DFT results

## Bi2Pd (#64)
r²SCAN results
D_calc: 11.26 g/cm³
energy relative to competing phases: 103 meV atom⁻¹
atomization energy per atom: 3.00 eV per atom
density of states at the Fermi level: 0.49 per eV per atom
measured: Bi2Pd (α, C2/m): density 11.65 g/cm³ (X-ray density)